## the aqueous cleavage of the Al-O bond of Al(OH)2(H2O)-OSi(OH)3 (a cluster model of a silicate of Al) by acid hydrolysis with H3O⁺, 3 further explicit waters, etchant at 1 mol/L, hydrolysis
ωB97M-V/SMD//B3LYP-D4 results
remark: this method missed its lab check; includes the metal's uptake of water; the metal may hold too few waters; forms with a further bridge, which can be much lower, were left out
Gibbs free energy of association of the separated reactants into the reactant complex at 25 °C: -17.7 kJ/mol
ΔG‡ (Al–O cleavage, 25 °C, vs. separated reactants): 23.0 kJ/mol
ΔG(separated reactants → product complex) at 25 °C: 9.0 kJ/mol

## the aqueous oxidation of the Ge-Ge bond of Ge(GeH3)2(OH)-GeH3 (a cluster model of germanium) by peracetic acid, 3 further explicit waters, etchant at 1 mol/L, one-step oxidation
LC-ωPBE-D3(BJ)/SMD//B3LYP-D4 results
remark: this method missed its lab check
Gibbs free energy of association of the separated reactants into the reactant complex at 25 °C: 14.8 kJ/mol
Gibbs energy of the transition state relative to the separated reactants (3 Ge-O bonds form, Ge-Ge breaks and O-O breaks, 25 °C): 157.0 kJ/mol
ΔG(separated reactants → product complex) at 25 °C: -361.0 kJ/mol

## oxidation of Si(GeH3)F2-H (a cluster analogue of SiGe) at its Si-H bond by ethaneperoxoic acid in aqueous media, stepwise oxidative pathway, 1 M etchant, 3 added explicit waters
LC-ωPBE-D3(BJ)/SMD//B3LYP-D4 results
remark: this method missed its lab check
Gibbs free energy of association of the separated reactants into the reactant complex at 25 °C: 24.1 kJ/mol
Gibbs energy of activation for TS1 measured from the separated reactants (Si-O formation and H transfer, 25 °C): 30.6 kJ/mol
G_rel of the intermediate (adduct, 25 °C, separated reactants as reference): 31.5 kJ/mol
Gibbs free energy of TS2 (H–O formation, Si–H and O–O cleavage, H transfer) relative to the separated reactants at 25 °C: 89.5 kJ/mol
ΔG(separated reactants → product complex) at 25 °C: -442.1 kJ/mol

## Zr–O bond cleavage in Zr(OH)3-OZr(OH)3 (a cluster model of ZrO2) by HF together with H3O⁺ in aqueous solution, 1 M pre-complexed etchant, +3 explicit H2O, new metal-ligand bond forms first
r²SCAN-D4/SMD//B3LYP-D4 results
remark: this method missed its lab check; includes the metal's uptake of water; the metal may hold too few waters; forms with a further bridge, which can be much lower, were left out
Gibbs free energy of association of the separated reactants into the reactant complex at 25 °C: -120.4 kJ/mol
Gibbs free energy of the first transition state (Zr-F bond formation) relative to the separated reactants at 25 °C: -88.1 kJ/mol
Gibbs free energy of the intermediate (bond intact, new non-water ligand on the metal) relative to the separated reactants at 25 °C: -162.3 kJ/mol
relative free energy of TS2 at 25 °C (Zr-O cleavage, separated reactants taken as zero): -117.6 kJ/mol
ΔG(separated reactants → product complex) at 25 °C: -124.2 kJ/mol

## the aqueous cleavage of the Si-O bond of Si(OH)3-OC2H5 (a cluster model of deposited SiO2) by HF2⁻, 3 further explicit waters, etchant at 1 mol/L, associative path
PBE0-D3(BJ)/SMD//B3LYP-D4 results
remark: this method missed its lab check
Gibbs free energy of association of the separated reactants into the reactant complex at 25 °C: 5.8 kJ/mol
Gibbs energy of activation for TS1 measured from the separated reactants (Si-F formation and H transfer, 25 °C): 52.5 kJ/mol
Gibbs free energy at 25 °C of adduct intermediate Int1 referenced to the infinitely separated reactants: 36.1 kJ/mol
Gibbs free energy of TS2 (2 H transfers) relative to the separated reactants at 25 °C: 48.3 kJ/mol
second-intermediate free energy referenced to the free reactants (adduct, 25 °C): 32.7 kJ/mol
ΔG(separated reactants → product complex) at 25 °C: -8.7 kJ/mol

## Sn–O scission reaction between HF and a water-solvated tin silicate cluster (Sn(OH)3-OSi(OH)3), pathway with the entering group first bound to the metal, at 1 M etchant with 3 more explicit waters
r²SCAN-D4/SMD//B3LYP-D4 results
remark: this method missed its lab check; includes the metal's uptake of water; the metal may hold too few waters; forms with a further bridge, which can be much lower, were left out
Gibbs free energy of association of the separated reactants into the reactant complex at 25 °C: -56.7 kJ/mol
G_rel of the 1st TS (Sn–F formation with 2-fold H transfer, 25 °C, separated reactants as reference): -7.0 kJ/mol
Gibbs free energy of the intermediate (bond intact, new non-water ligand on the metal) relative to the separated reactants at 25 °C: -50.6 kJ/mol
relative free energy of TS2 at 25 °C (Sn-O cleavage, separated reactants taken as zero): -29.7 kJ/mol
ΔG(separated reactants → product complex) at 25 °C: -61.0 kJ/mol

## aqueous cleavage of the Si-O bond of Si(OH)-O at a corner of the prism Si6O9, on the edge between its two triangles, whose other corners bear H (a cluster model of SiO2) by HF, extra explicit waters: 3, etchant: 1 M, mechanism: associative
LC-ωPBE-D3(BJ)/SMD//B3LYP-D4 results
remark: this method missed its lab check
Gibbs free energy of association of the separated reactants into the reactant complex at 25 °C: 22.9 kJ/mol
Gibbs free energy of the first transition state (Si-F bond formation) relative to the separated reactants at 25 °C: 48.7 kJ/mol
Gibbs free energy at 25 °C of adduct intermediate Int1 referenced to the infinitely separated reactants: 43.4 kJ/mol
Gibbs free energy of TS2 (2 H transfers) relative to the separated reactants at 25 °C: 61.8 kJ/mol
second-intermediate free energy referenced to the free reactants (adduct, 25 °C): 59.2 kJ/mol
free energy at 25 °C of the third activated complex (cleavage of the Si-O bond) with the separated reactants taken as zero: 65.2 kJ/mol

## aqueous cleavage of the Si-O bond of Si(CH2NH2)(OH)2-OSiH3 (a cluster model of a low-k film or a silane's monolayer) by HF with H3O⁺, with 3 extra water molecules treated explicitly, 1 mol L⁻¹ preassembled etchant, via an associative pathway
PBE0-D3(BJ)/SMD//B3LYP-D4 results
remark: this method missed its lab check
Gibbs free energy of association of the separated reactants into the reactant complex at 25 °C: -71.4 kJ/mol
Gibbs free energy of the first transition state (Si-F bond formation) relative to the separated reactants at 25 °C: -42.0 kJ/mol
Gibbs free energy at 25 °C of adduct intermediate Int1 referenced to the infinitely separated reactants: -58.4 kJ/mol
second-intermediate free energy referenced to the free reactants (adduct, 25 °C): -51.6 kJ/mol
free energy at 25 °C of the third activated complex (cleavage of the Si-O bond) with the separated reactants taken as zero: -50.1 kJ/mol
ΔG(separated reactants → product complex) at 25 °C: -79.2 kJ/mol

## reaction of the F⁻ anion with SiH(GeH3)2–GeH3 (model compound for SiGe) that cleaves the Si–Ge linkage in water, extra explicit waters: 3, etchant: 1 M, mechanism: associative
PBE0-D3(BJ)/SMD//B3LYP-D4 results
remark: this method missed its lab check
Gibbs free energy of association of the separated reactants into the reactant complex at 25 °C: 37.3 kJ/mol
Gibbs free energy of the first transition state (Si-F bond formation) relative to the separated reactants at 25 °C: 76.5 kJ/mol
Gibbs free energy at 25 °C of adduct intermediate Int1 referenced to the infinitely separated reactants: 60.2 kJ/mol
ΔG of the second intermediate vs. separated reactants (bond broken, new group bound to the center, 25 °C): 85.0 kJ/mol
ΔG(TS3) vs. separated reactants (Si–O formation, H transfer, 25 °C): 103.9 kJ/mol
ΔG(separated reactants → product complex) at 25 °C: 20.3 kJ/mol

## aqueous cleavage of the Ga-O bond of Ga(OH)2(H2O)-OSn(OH)3 (a cluster model of an oxide of In, Ga, Zn or Sn, such as IGZO or ITO) by water, pure-water hydrolysis, 3 explicit water molecules added
ωB97M-V/C-PCM//B3LYP-D4 results
remark: this method missed its lab check; includes the metal's uptake of water; the metal may hold too few waters; forms with a further bridge, which can be much lower, were left out
Gibbs free energy of association of the separated reactants into the reactant complex at 25 °C: -49.6 kJ/mol
ΔG‡ (Ga–O cleavage, 25 °C, vs. separated reactants): -21.0 kJ/mol
ΔG(separated reactants → product complex) at 25 °C: -39.8 kJ/mol

## aqueous-phase Si–O bond scission in the SiO2 cluster model Si(OSiH3)2(OH)-OSiH3 by CH3COOH, extra explicit waters: 3, etchant: 1 M, mechanism: associative
ωB97M-V/SMD//B3LYP-D4 results
remark: this method missed its lab check
Gibbs free energy of association of the separated reactants into the reactant complex at 25 °C: 14.9 kJ/mol
Gibbs free energy at 25 °C of adduct intermediate Int1 referenced to the infinitely separated reactants: 79.2 kJ/mol
second-intermediate free energy referenced to the free reactants (adduct, 25 °C): 74.3 kJ/mol
free energy at 25 °C of the third activated complex (cleavage of the Si-O bond) with the separated reactants taken as zero: 77.5 kJ/mol
ΔG(separated reactants → product complex) at 25 °C: 55.7 kJ/mol

## wet chemical oxidation of the Si-Si bond of Si(SiH3)(OH)2-SiH3 (Si cluster model) with aqueous H2SO5, 3 extra waters included explicitly, relative to the preassociated etchant at 1 M, single-step oxidation path
PBE0-D3(BJ)/SMD//B3LYP-D4 results
remark: this method missed its lab check
Gibbs free energy of association of the separated reactants into the reactant complex at 25 °C: 11.6 kJ/mol
Gibbs energy of the transition state relative to the separated reactants (2 Si-O bonds form, Si-Si breaks, O-O breaks and H transfer, 25 °C): 97.5 kJ/mol
ΔG(separated reactants → product complex) at 25 °C: -522.2 kJ/mol

## the aqueous cleavage of the Ge-Ge bond of Ge(GeH3)2F-GeH3 (a cluster model of germanium) by HF2⁻, 3 further explicit waters, etchant at 1 mol/L, associative path
LC-ωPBE-D3(BJ)/SMD//B3LYP-D4 results
remark: this method missed its lab check
Gibbs free energy of association of the separated reactants into the reactant complex at 25 °C: 25.5 kJ/mol
Gibbs free energy at 25 °C of adduct intermediate Int1 referenced to the infinitely separated reactants: 35.4 kJ/mol
ΔG of the second intermediate vs. separated reactants (bond broken, new group bound to the center, 25 °C): 145.2 kJ/mol
ΔG(separated reactants → product complex) at 25 °C: 15.3 kJ/mol

## reaction of water with SiH2(SiH3)-Cl (a cluster model for silicon previously etched with a halogen) that breaks the Si-Cl bond in aqueous solution, in neat water with 3 additional explicit waters, associative route
PBE0-D3(BJ)/SMD//B3LYP-D4 results
remark: this method missed its lab check
Gibbs free energy of association of the separated reactants into the reactant complex at 25 °C: 20.4 kJ/mol
G_rel of the intermediate (adduct, 25 °C, separated reactants as reference): 16.4 kJ/mol
ΔG_TS2 (Si-Cl breaking + 2 H transfers, T = 25 °C, relative to the free reactants): 19.1 kJ/mol
ΔG(separated reactants → product complex) at 25 °C: -2.8 kJ/mol

## aqueous-phase reaction of OH⁻ with Si(OH)3-SiH2OH (Si cluster model) that breaks the Si-Si bond, extra explicit waters: 3, etchant: 1 M, mechanism: associative
ωB97M-V/SMD//B3LYP-D4 results
remark: this method missed its lab check
Gibbs free energy of association of the separated reactants into the reactant complex at 25 °C: -16.7 kJ/mol
Gibbs free energy of the first transition state (Si-O bond formation) relative to the separated reactants at 25 °C: 28.5 kJ/mol
Gibbs free energy at 25 °C of adduct intermediate Int1 referenced to the infinitely separated reactants: 3.7 kJ/mol
free energy of the Si–Si cleavage transition state TS2 at 25 °C relative to the reactants at infinite separation: 22.7 kJ/mol
ΔG of the second intermediate vs. separated reactants (bond broken, new group bound to the center, 25 °C): -16.9 kJ/mol
TS3 free energy referenced to the free reactants (H transfer, 25 °C): -16.7 kJ/mol

## the aqueous oxidation of the Si-Ge bond of SiH2(OH)-Ge(GeH3)3 (a cluster model of SiGe) by HO2⁻, 3 further explicit waters, etchant at 1 mol/L, multistep oxidation
ωB97M-V/C-PCM//B3LYP-D4 results
remark: this method missed its lab check
Gibbs free energy of association of the separated reactants into the reactant complex at 25 °C: -13.9 kJ/mol
Gibbs free energy of the first transition state (Si-O bond formation) relative to the separated reactants at 25 °C: 15.2 kJ/mol
G_rel of the intermediate (adduct, 25 °C, separated reactants as reference): -27.7 kJ/mol
Gibbs free energy of TS2 (Ge–O bond formation, Si–Ge and O–O bond cleavage, H transfer) relative to the separated reactants at 25 °C: -3.1 kJ/mol
ΔG(separated reactants → product complex) at 25 °C: -439.9 kJ/mol

## aqueous reaction Si(OH)3-OH + NH2O⁻ (Si–O bond scission), extra explicit waters: 3, etchant: 1 M, mechanism: associative
ωB97M-V/C-PCM//B3LYP-D4 results
remark: this method missed its lab check
Gibbs free energy of association of the separated reactants into the reactant complex at 25 °C: -39.2 kJ/mol
Gibbs free energy of the first transition state (Si-O bond formation) relative to the separated reactants at 25 °C: 9.6 kJ/mol
G_rel of the intermediate (adduct, 25 °C, separated reactants as reference): 1.1 kJ/mol
relative free energy of TS2 at 25 °C (Si-O cleavage, separated reactants taken as zero): 30.9 kJ/mol
ΔG(separated reactants → product complex) at 25 °C: -17.7 kJ/mol

## oxidation of GeH(SiH3)(OH)-H (a cluster analogue of SiGe) at its Ge-H bond by ethaneperoxoic acid in aqueous media, +3 explicit H2O, 1 M etchant, 1-step oxidation
ωB97M-V/C-PCM//B3LYP-D4 results
remark: this method missed its lab check
Gibbs free energy of association of the separated reactants into the reactant complex at 25 °C: 25.7 kJ/mol
ΔG(separated reactants → product complex) at 25 °C: -358.3 kJ/mol

## the aqueous cleavage of the Ge-O bond of Ge(GeH3)3-OH (a cluster model of germanium) by HF, 3 further explicit waters, etchant at 1 mol/L, direct path with no adduct
ωB97M-V/C-PCM//B3LYP-D4 results
remark: this method missed its lab check
Gibbs free energy of association of the separated reactants into the reactant complex at 25 °C: 17.8 kJ/mol
G_rel of the TS (Ge–F formation + Ge–O scission + 4 H transfers, 25 °C, zero at isolated reactants): 83.6 kJ/mol
ΔG(separated reactants → product complex) at 25 °C: 6.5 kJ/mol

## aqueous cleavage of the Si-N bond of Si(OPO(OH)2)(OH)2-NHSiH3 (a cluster model of nitride in phosphoric acid) by OH⁻, extra explicit waters: 3, etchant: 1 M, mechanism: associative
ωB97M-V/SMD//B3LYP-D4 results
remark: this method missed its lab check
Gibbs free energy of association of the separated reactants into the reactant complex at 25 °C: -91.8 kJ/mol
Gibbs energy of activation for TS1 measured from the separated reactants (Si-O formation and H transfer, 25 °C): -34.1 kJ/mol
G_rel of the intermediate (adduct, 25 °C, separated reactants as reference): -92.8 kJ/mol
relative free energy of TS2 at 25 °C (Si-N cleavage, separated reactants taken as zero): -77.7 kJ/mol
ΔG(separated reactants → product complex) at 25 °C: -115.9 kJ/mol

## the aqueous cleavage of the Ga-O bond of Ga(OH)2(H2O)-OGa(OH)2(H2O) (a cluster model of Ga2O3) by HBr, 3 further explicit waters, etchant at 1 mol/L, its parts already together, a path on which the metal first binds the new group
ωB97M-V/C-PCM//B3LYP-D4 results
remark: this method missed its lab check; includes the metal's uptake of water; the metal may hold too few waters; forms with a further bridge, which can be much lower, were left out
Gibbs free energy of association of the separated reactants into the reactant complex at 25 °C: -7.0 kJ/mol
Gibbs free energy of the intermediate (bond intact, new non-water ligand on the metal) relative to the separated reactants at 25 °C: -55.4 kJ/mol
relative free energy of TS2 at 25 °C (Ga-O cleavage, separated reactants taken as zero): -25.9 kJ/mol
ΔG(separated reactants → product complex) at 25 °C: -46.2 kJ/mol

## aqueous cleavage of the B-O bond of B(OH)2-OPO(OH)2 (a cluster model of borophosphosilicate glass) by OH⁻, extra explicit waters: 3, etchant: 1 M, mechanism: associative
DLPNO-CCSD(T)/CBS//B3LYP-D4 plus ωB97M-V/SMD solvation results
remark: this method missed its lab check
Gibbs free energy of association of the separated reactants into the reactant complex at 25 °C: -86.0 kJ/mol
Gibbs free energy of the first transition state (B-O bond formation) relative to the separated reactants at 25 °C: -60.9 kJ/mol
Gibbs free energy at 25 °C of adduct intermediate Int1 referenced to the infinitely separated reactants: -69.5 kJ/mol
second-intermediate free energy referenced to the free reactants (adduct, 25 °C): -76.7 kJ/mol
free energy at 25 °C of the third activated complex (cleavage of the B-O bond) with the separated reactants taken as zero: -59.4 kJ/mol
ΔG(separated reactants → product complex) at 25 °C: -100.1 kJ/mol

## H3PO4-assisted hydrolysis of the Si–N bond in the silicon nitride cluster model Si(NH2)3-NHSiH3 in aqueous solution, extra explicit waters: 3, etchant: 1 M, mechanism: associative
ωB97M-V/C-PCM//B3LYP-D4 results
remark: this method missed its lab check
Gibbs free energy of association of the separated reactants into the reactant complex at 25 °C: -1.0 kJ/mol
Gibbs free energy of the first transition state (Si-O bond formation) relative to the separated reactants at 25 °C: 17.1 kJ/mol
Gibbs free energy at 25 °C of adduct intermediate Int1 referenced to the infinitely separated reactants: 3.1 kJ/mol
second-intermediate free energy referenced to the free reactants (adduct, 25 °C): 26.7 kJ/mol
ΔG(separated reactants → adduct IM3) at 25 °C: -47.8 kJ/mol
free energy of the adduct INT4 relative to the isolated reactants at 25 °C: -22.0 kJ/mol

## SiF3–CH3 + OH⁻(aq) (Si–C cleavage, low-k SiCOH cluster model), extra explicit waters: 3, etchant: 1 M, mechanism: associative
DLPNO-CCSD(T)/CBS//B3LYP-D4 plus ωB97M-V/SMD solvation results
remark: this method missed its lab check
Gibbs free energy of association of the separated reactants into the reactant complex at 25 °C: 33.2 kJ/mol
Gibbs energy of activation for TS1 measured from the separated reactants (Si-O formation and H transfer, 25 °C): 39.7 kJ/mol
G_rel of the intermediate (adduct, 25 °C, separated reactants as reference): -43.1 kJ/mol
Gibbs energy of the second transition state relative to the separated reactants (Si-O forms, Si-C breaks and H transfer, 25 °C): 105.2 kJ/mol
ΔG(separated reactants → product complex) at 25 °C: -149.7 kJ/mol

## the aqueous cleavage of the Ge-Ge bond of Ge(GeH3)2F-GeH3 (a cluster model of germanium) by water, 3 further explicit waters, in pure water, direct path with no adduct
LC-ωPBE-D3(BJ)/SMD//B3LYP-D4 results
remark: this method missed its lab check
Gibbs free energy of association of the separated reactants into the reactant complex at 25 °C: 18.1 kJ/mol
Gibbs energy of the transition state relative to the separated reactants (Ge-O forms, Ge-Ge breaks and H transfer, 25 °C): 165.3 kJ/mol
ΔG(separated reactants → product complex) at 25 °C: 12.6 kJ/mol

## OH⁻ attack on a Si(GeH3)2(OH)-GeH3 cluster representing SiGe with Si–Ge bond rupture in aqueous medium, extra explicit waters: 3, etchant: 1 M, mechanism: associative
PBE0-D3(BJ)/SMD//B3LYP-D4 results
remark: this method missed its lab check
Gibbs free energy of association of the separated reactants into the reactant complex at 25 °C: -18.3 kJ/mol
Gibbs free energy of the first transition state (Si-O bond formation) relative to the separated reactants at 25 °C: 47.2 kJ/mol
Gibbs free energy at 25 °C of adduct intermediate Int1 referenced to the infinitely separated reactants: 16.7 kJ/mol
relative free energy of TS2 at 25 °C (Si-Ge cleavage, separated reactants taken as zero): 24.6 kJ/mol
ΔG of the second intermediate vs. separated reactants (bond broken, new group bound to the center, 25 °C): -11.7 kJ/mol
TS3 free energy referenced to the free reactants (H transfer, 25 °C): -3.1 kJ/mol

## the aqueous cleavage of the In-O bond of In(OH)2(H2O)-OZn(OH)(H2O)2 (a cluster model of an oxide of In, Ga, Zn or Sn, such as IGZO or ITO) by H3PO4, 3 further explicit waters, etchant at 1 mol/L, a path on which the metal first binds the new group
PBE0-D3(BJ)/SMD//B3LYP-D4 results
remark: this method missed its lab check; includes the metal's uptake of water; the metal may hold too few waters; forms with a further bridge, which can be much lower, were left out
Gibbs free energy of association of the separated reactants into the reactant complex at 25 °C: -55.6 kJ/mol
Gibbs free energy of the first transition state (In-O bond formation) relative to the separated reactants at 25 °C: -32.4 kJ/mol
Gibbs free energy of the first intermediate (bond intact, new non-water ligand on the metal) relative to the separated reactants at 25 °C: -72.3 kJ/mol
Gibbs free energy of the second intermediate (bond intact, new non-water ligand on the metal) relative to the separated reactants at 25 °C: -55.3 kJ/mol
free energy at 25 °C of the third activated complex (cleavage of the In-O bond) with the separated reactants taken as zero: -48.0 kJ/mol
ΔG(separated reactants → product complex) at 25 °C: -60.7 kJ/mol

## aqueous cleavage of the Si-O bond of Si(OH)3-OH by HF with H3PO4, with 3 extra water molecules treated explicitly, 1 mol L⁻¹ preassembled etchant, via an associative pathway
PBE0-D3(BJ)/SMD//B3LYP-D4 results
remark: this method missed its lab check
Gibbs free energy of association of the separated reactants into the reactant complex at 25 °C: 13.6 kJ/mol
Gibbs energy of activation for TS1 measured from the separated reactants (Si-F formation and H transfer, 25 °C): 58.3 kJ/mol
Gibbs free energy at 25 °C of adduct intermediate Int1 referenced to the infinitely separated reactants: 28.6 kJ/mol
second-intermediate free energy referenced to the free reactants (adduct, 25 °C): 21.2 kJ/mol
free energy at 25 °C of the third activated complex (cleavage of the Si-O bond) with the separated reactants taken as zero: 29.5 kJ/mol
ΔG(separated reactants → product complex) at 25 °C: -6.4 kJ/mol

## OH⁻ attack on a SiH3-SnH3 cluster representing SiGeSn with Si–Sn bond rupture in aqueous medium, extra explicit waters: 3, etchant: 1 M, mechanism: associative
LC-ωPBE-D3(BJ)/SMD//B3LYP-D4 results
remark: this method missed its lab check
Gibbs free energy of association of the separated reactants into the reactant complex at 25 °C: 33.3 kJ/mol
Gibbs free energy of the first transition state (Si-O bond formation) relative to the separated reactants at 25 °C: 58.7 kJ/mol
Gibbs free energy at 25 °C of adduct intermediate Int1 referenced to the infinitely separated reactants: 48.2 kJ/mol
relative free energy of TS2 at 25 °C (Si-Sn cleavage, separated reactants taken as zero): 56.6 kJ/mol
ΔG of the second intermediate vs. separated reactants (bond broken, new group bound to the center, 25 °C): 3.9 kJ/mol
TS3 free energy referenced to the free reactants (H transfer, 25 °C): 23.2 kJ/mol

## aqueous-phase scission of the silicon–oxygen bond in Si(OSiH3)F2-OSiH3 (a molecular model for SiO2) by HF, extra explicit waters: 3, etchant: 1 M, mechanism: associative
LC-ωPBE-D3(BJ)/SMD//B3LYP-D4 results
remark: this method missed its lab check
Gibbs free energy of association of the separated reactants into the reactant complex at 25 °C: 26.5 kJ/mol
G_rel of the 1st TS (Si–F formation with 2-fold H transfer, 25 °C, separated reactants as reference): 43.8 kJ/mol
Gibbs free energy at 25 °C of adduct intermediate Int1 referenced to the infinitely separated reactants: 22.6 kJ/mol
second-intermediate free energy referenced to the free reactants (adduct, 25 °C): 37.2 kJ/mol
free energy at 25 °C of the third activated complex (cleavage of the Si-O bond) with the separated reactants taken as zero: 49.0 kJ/mol
ΔG(separated reactants → product complex) at 25 °C: 29.7 kJ/mol

## cleavage of the Si–O bond by H2O2 (O–O bond retained) in water for the Si(OH)2F-OSiH3 cluster model of SiO2, extra explicit waters: 3, etchant: 1 M, mechanism: associative
LC-ωPBE-D3(BJ)/SMD//B3LYP-D4 results
remark: this method missed its lab check
Gibbs free energy of association of the separated reactants into the reactant complex at 25 °C: 17.6 kJ/mol
Gibbs free energy at 25 °C of adduct intermediate Int1 referenced to the infinitely separated reactants: 59.1 kJ/mol
free energy of the hydrogen-transfer transition state TS2 with respect to the isolated reactants at 25 °C: 78.2 kJ/mol
second-intermediate free energy referenced to the free reactants (adduct, 25 °C): 75.1 kJ/mol
free energy at 25 °C of the third activated complex (cleavage of the Si-O bond) with the separated reactants taken as zero: 83.5 kJ/mol
ΔG(separated reactants → product complex) at 25 °C: 51.9 kJ/mol

## rupture of the Si–Si bond in SiH(SiH3)2-SiH3 (a cluster representing silicon) on acid hydrolysis with H3O⁺ in aqueous medium, 3 extra explicit H2O, [etchant] = 1 M, direct route, no adduct
DLPNO-CCSD(T)/CBS//B3LYP-D4 plus ωB97M-V/SMD solvation results
remark: this method missed its lab check; probably too high, as the hydronium must stay beside the bond
Gibbs free energy of association of the separated reactants into the reactant complex at 25 °C: 35.4 kJ/mol
Gibbs energy of activation Δ‡G at 25 °C referenced to the separated reactants (Si–O bond making, Si–Si bond breaking, 2 hydrogen transfers): 208.4 kJ/mol
ΔG(separated reactants → product complex) at 25 °C: 4.5 kJ/mol